{"compound": "rutile TiO2", "system": "(111) film strained 50% of the way to the lattice of WO2, space group C2/c, the ideal rutile cell's axes a ≤ b", "method": "LDA", "remark": "the same calculation in PBEsol on the r2SCAN+rVV10 structure missed its lab check", "optical permittivity along a": 6.87, "optical permittivity along b": 6.87, "optical permittivity along c": 8.58}
{"compound": "Ruddlesden-Popper Sr2TiO4 with 4 Pb for Sr in 4 formula units", "system": "lowest arrangement found, stress-free, space group P21/m, the ideal Ruddlesden-Popper cell's axes a ≤ b", "method": "PBEsol", "remark": "the same calculation in PBEsol on the r2SCAN+rVV10 structure missed its lab check", "optical permittivity along a": 6.45, "optical permittivity along b": 5.92, "optical permittivity along c": 5.78}
{"compound": "TiO₂ (rutile)", "system": "(110) film at +1% biaxial strain, space group Imma, the ideal rutile cell's axes a ≤ b", "method": "PBEsol on r2SCAN+rVV10 geometries", "remark": "this method missed its lab check; its symmetry isn't settled", "optical permittivity along a": 7.24, "optical permittivity along b": 7.24, "optical permittivity along c": 8.74}
{"compound": "anatase TiO2 with 2 Er for Ti and 1 O vacancy in 8 formula units", "system": "lowest arrangement found, stress-free, space group P1, the ideal anatase cell's axes a ≤ b", "method": "LDA", "remark": "the same calculation in PBEsol on the r2SCAN+rVV10 structure missed its lab check; the anatase cell is probably only metastable; the anatase cell is partly reconstructed", "optical permittivity along a": 5.33, "optical permittivity along b": 5.20, "optical permittivity along c": 5.39}
{"compound": "anatase TiO2 with 2 P for Ti and 2 N for O in 8 formula units", "system": "lowest arrangement found, stress-free, space group P21, the ideal anatase cell's axes a ≤ b", "method": "LDA", "remark": "the same calculation in PBEsol on the r2SCAN+rVV10 structure missed its lab check", "optical permittivity along a": 6.00, "optical permittivity along b": 6.00, "optical permittivity along c": 5.30}
{"compound": "perovskite BaTiO₃:Sn (2 Sn_Ti per 8 f.u.)", "system": "single SQS, zero stress, space group Cm, pseudocubic a ≤ b ≤ c", "method": "PBEsol", "remark": "the same calculation in PBEsol on the r2SCAN+rVV10 structure missed its lab check", "optical permittivity along a": 5.54, "optical permittivity along b": 5.54, "optical permittivity along c": 5.34}
{"compound": "(La, Li) co-doped SrTiO₃ perovskite (1 La and 1 Li on Sr sites per 8 f.u.)", "system": "lowest arrangement found, stress-free, space group Amm2, pseudocubic axes a ≤ b ≤ c", "method": "PBEsol", "remark": "the same calculation in PBEsol on the r2SCAN+rVV10 structure missed its lab check", "optical permittivity along a": 6.07, "optical permittivity along b": 5.90, "optical permittivity along c": 5.90}
{"compound": "TiO₂ in the anatase structure with Ti-site substitution of 6 Hf per 8 f.u.", "system": "one SQS supercell relaxed to zero stress, C2/m symmetry, parent anatase axes, a ≤ b", "method": "r2SCAN+rVV10", "remark": "not checked against measurements; from finite fields, so perhaps 2-3% low", "optical permittivity along a": 4.38, "optical permittivity along b": 4.35, "optical permittivity along c": 4.18}
{"compound": "rutile TiO2 with 1 Ge for Ti in 16 formula units", "system": "stress-free, space group Fmmm, the ideal rutile cell's axes a ≤ b", "method": "PBEsol", "remark": "the same calculation in PBEsol on the r2SCAN+rVV10 structure missed its lab check", "optical permittivity along a": 7.02, "optical permittivity along b": 7.02, "optical permittivity along c": 8.46}
{"compound": "rutile TiO₂–GeO₂ with (001) superlattice ordering", "system": "alternating 3 and 3 cation planes, zero stress, space group Amm2, ideal rutile axes with a ≤ b", "method": "PBEsol", "remark": "the same calculation in PBEsol on the r2SCAN+rVV10 structure missed its lab check", "optical permittivity along a": 5.69, "optical permittivity along b": 5.69, "optical permittivity along c": 6.42}
{"compound": "perovskite CaZrO3", "system": "(001) film at +1% biaxial strain, space group P21/m, pseudocubic axes a ≤ b", "method": "PBEsol", "remark": "the same calculation in PBEsol on the r2SCAN+rVV10 structure missed its lab check", "optical permittivity along a": 4.71, "optical permittivity along b": 4.64, "optical permittivity along c": 4.70}
{"compound": "rutile-phase TiO₂ with 4 substitutional Zr on the Ti sublattice per 8-formula-unit supercell", "system": "one special quasirandom structure, stress-free, monoclinic Cm, axes of the ideal rutile cell ordered a ≤ b", "method": "PBEsol on r2SCAN+rVV10 geometries", "remark": "this method missed its lab check; its symmetry isn't settled", "optical permittivity along a": 5.90, "optical permittivity along b": 5.90, "optical permittivity along c": 6.84}